MgTe (space group Fm-3m), (110) slab, 8.4 Å thick film; r2SCAN meta-GGA; mean nearest-neighbour distance 2.781 Å; extent of the slab's atomic coordinates along the surface normal 6.750 Å; min. internuclear distance 2.754 Å
In₃PSb₂ (space group Imm2), (010) slab, 20.1 Å thick film; GGA-PBEsol; mean nearest-neighbour distance 2.643 Å; extent of the slab's atomic coordinates along the surface normal 18.38 Å; min. internuclear distance 2.526 Å
Pb4SnSeTe4 (space group R3m), (11-20) surface, 9.1 Å film; GGA-PBEsol; mean nearest-neighbour distance 2.964 Å; extent of the slab's atomic coordinates along the surface normal 7.168 Å; min. internuclear distance 2.748 Å
BiSbSeTe₂ (space group R3m), nanosheet, 1L; PBE+D3(BJ); mean nearest-neighbour distance 2.974 Å; distance between the outermost atomic planes 7.361 Å; length of lattice vector a 4.219 Å
ScInSb4Se8Br2, sheet; GGA-PBEsol; mean nearest-neighbour distance 2.664 Å; distance between the outermost atomic planes 5.575 Å; length of lattice vector a 3.932 Å; lattice constant b 17.50 Å; avg. distance from In to its 6 NNs 2.766 Å; avg. distance from Sc to its 6 NNs 2.715 Å
Cu3Sn (space group P63/mmc), (0001) surface, 6.3 Å film; DFT-LDA; mean nearest-neighbour distance 2.583 Å; extent of the slab's atomic coordinates along the surface normal 4.581 Å; min. internuclear distance 2.545 Å
Zr, film, in (0001) orientation,, ~13 Å thick, outermost Zr replaced by Nb; GGA-PBEsol; mean nearest-neighbour distance 2.972 Å; distance between the outermost atomic planes 9.746 Å; substituent–host nearest-neighbor distance in the film 2.919 Å
BiNaS₂ (space group Fdd2), (010) slab, 11.6 Å thick film; GGA-PBEsol; mean nearest-neighbour distance 2.683 Å; extent of the slab's atomic coordinates along the surface normal 8.977 Å; min. internuclear distance 2.519 Å
HfO₄W (space group P-1), (100) slab, 15.0 Å thick film; GGA-PBE; mean nearest-neighbour distance 2.029 Å; extent of the slab's atomic coordinates along the surface normal 14.31 Å; min. internuclear distance 1.863 Å
TiW (space group P2₁/m), (001) slab, 10.3 Å thick film; GGA-PBEsol; mean nearest-neighbour distance 2.599 Å; extent of the slab's atomic coordinates along the surface normal 8.702 Å; min. internuclear distance 2.529 Å
tetragonal AgInSe₂, (110) slab, 10.7 Å thick film; r2SCAN meta-GGA; mean nearest-neighbour distance 2.576 Å; extent of the slab's atomic coordinates along the surface normal 9.741 Å; min. internuclear distance 2.494 Å
CoSiV, film, in (110) orientation,, ~12 Å thick, indexed on the ordered crystal's axes, outermost Si replaced by Ti; GGA-PBE; mean nearest-neighbour distance 2.317 Å; distance between the outermost atomic planes 10.32 Å; substituent–host nearest-neighbor distance in the film 2.388 Å